Computed values

[HSE] Pca2_1 ZrO2:(Y,Ce) with 12.5% Y and 6.25% Ce on the cation sublattice and 3.12% charge-compensating V_O on the O sublattice, 0 GPa, Zr26Y4Ce2O62 quasirandom supercell, single configuration (remark: not checked against measurements; the polar phase is strongly distorted): computed band gap (counting any defect levels) = 3.74 eV
[DFT-LDA] Al0.83Sc0.17N (wurtzite), In content 2.08% of cation sites, 0 GPa, Al39Sc8InN48 quasirandom supercell, single configuration (remark: the same calculation in HSE06 missed its lab check): computed band gap (counting any defect levels) = 3.74 eV
[HSE06 on r²SCAN+rVV10 geometries] polar orthorhombic (Pca21) HfO2 with Ca on 6.25% of the cation sites and compensating vacancies on 3.12% of the O sites, stress-free, one quasi-random Hf30Ca2O62 cell, uniform polarization reversal through the tetragonal structure (remark: the tetragonal structure is distorted): computed band gap (at the transition state) = 5.42 eV
[HSE06 on r²SCAN+rVV10 geometries] ZnO (wurtzite), Mg content 16.7% of cation sites, (0001) film, biaxial strain ε = +2%, one quasi-random cation arrangement in a Zn40Mg8O48 cell (remark: this method missed its lab check): computed band gap (counting any defect levels) = 2.96 eV